HSE06@PBE predicts that InGaSSe (P3m1) (+1.5% biaxial strain in the (0001) plane) has a computed band-gap energy of 1.12 eV. DFT-PBE gives L12 NiPt3 (Pm-3m) (remark: not the ground state) a lowest ω_opt(Γ) (< 0 if imaginary) of 115.2 cm^-1. DFT-PBEsol predicts that FeNi (P4/mmm) (on the lattice of FePt) has a mean NN distance of 2.664 Å and a mean Ni-site bond distance (CN = 12) of 2.672 Å. DFT (LDA) gives Ti4Al2CN (P-3m1) (on the lattice of Zr4Al2CN) a density of states N(E) averaged over approximately E_F ± 0.2 eV of 0.465 states/eV per atom. DFT-PBE predicts that CuPt-ordered Ga2PAs (+0.75% biaxial strain in the (0001) plane) has a computed minimum vertical band gap of 0.650 eV. In experiments on GaP0.5As0.5 (alloy, F-43m), the smallest direct gap is 2.04 eV (polycrystal, 1e+17 carriers per cm³, 300 K, electroreflectance). mBJ gives Pb2ZrSnO6 (Cm) an average electron effective mass of 0.47 mₑ. GFN1-xTB (tight binding) gives ZrSi5N8 (R-3m) a hole conductivity effective mass (directional harmonic mean) of 0.995 mₑ, an arithmetic mean of the Voigt and Reuss shear moduli of 148.4 GPa, a Hill-averaged Young's modulus of 365.6 GPa, an elastic constant C11 of 426.5 GPa and an elastic constant C12 of 98.68 GPa. PET-OMAD-S (machine-learned potential) gives MoZr2TiSi8 (Amm2) a ΔE_f of -0.61 eV per atom. PBE+D3(BJ) predicts that AlGa5N6 (P-6m2) (remark: without LO-TO splitting) has a highest phonon wavenumber at q = 0 (without LO–TO splitting) of 784 cm^-1. PET-MAD-S 1.6 (machine-learned potential) predicts that Ga3AlN3P (Cm) has a volume per atom of 13.1 Å³ per atom. DFT-PBE gives Cs2CuInBr6 (I4/mmm) (+1.5% biaxial strain in the (110) plane) a relative change in the (110) interplanar spacing of -1.004 %. MACE-MPA-0 (machine-learned potential) predicts that PdNi3Si8 (P4/mmm) has a ΔE_f of -0.30 eV per atom. MACE-MPA-0+D3(BJ) (machine-learned potential) gives Sr2HfSnO6 (Fm-3m) a volume per atom of 13.7 Å³ per atom. DFT-PBE predicts that W3MoO12 (Pmm2) (+2.25% biaxial strain in the (001) plane) has a volume per atom of 14.7 Å³ per atom. PET-OMAD-S (machine-learned potential) gives InAlSb2 (P3m1) a volume per atom of 31.7 Å³ per atom. r²SCAN+SOC gives Ta2Cl (C2/m) (remark: doubtful: it includes the strain energy of another functional's geometry) a ΔE_f of -0.12 eV per atom. LDA (VWN) predicts that CuBiSbCl (P3m1) (at 2 GPa) has a computed band-gap energy of 0.20 eV. PBE+D3(BJ) predicts that nickel ditelluride (Pa-3) has a cell length a of 6.324 Å, a density of 8.242 g/cc, a mean NN distance of 2.605 Å and a shortest Ni nearest-neighbor distance of 2.605 Å. Measurements on NiTe2 (Pa-3) find a = 6.374 Å (pyrite, synthesized under high pressure). Measurements on NiTe2 (CdI2 type, P-3m1) find a density of 7.74 g/cm³ (X-ray density, X-ray powder diffraction). DFT-PBE gives TaSnS2Te2 (P-6m2) a density of states N(E) averaged over approximately E_F ± 0.2 eV of 0.535 states/eV per atom. DFT-PBE predicts that simple cubic elemental bismuth has a density of states N(E) averaged over approximately E_F ± 0.4 eV of 0.638 states/eV per atom and a ΔE (vs. C2/m phase) of 3.44 meV/atom. DFT-PBEsol predicts that tungstia (Pm-3m) (+3% biaxial strain in the (001) plane, other dimensions held) has a lowest ω_opt(Γ) (< 0 if imaginary) of -390.8 cm^-1. DFT (r2SCAN) predicts that InGa2As3 (Imm2) (at 2 GPa) has a computed minimum vertical band gap of 0.709 eV. PET-OMat-S (machine-learned potential) gives MnRh2Sn (Fm-3m) (on the lattice of MnRh2Ge) (remark: without LO-TO splitting) a highest phonon wavenumber at q = 0 (without LO–TO splitting) of 249 cm^-1. DFT-PBEsol predicts that HfZrGe2O8 (I-4) has an average electron effective mass of 0.76 mₑ.